Calculated properties

In experiments on PbF4 (I4/mmm), the formation enthalpy is -225.1 kcal/mol, or -1.952 eV/atom (single crystal, 298 K). With r²SCAN, we obtain for tetragonal PbF4 (No. 141) a formation enthalpy of -2.1 eV/atom.

As measured, CoFe2O4 (Fd-3m) has a saturation magnetisation of 0.53 T (spinel, saturation). With r2SCAN+U, we obtain for cubic spinel CoFe2O4 a largest atomic magnetic moment of 4.00 Bohr magnetons, a spontaneous magnetization of 1.08 T and an energy gain of the FM state over the most stable alternative spin configuration of -93 meV per magnetic atom.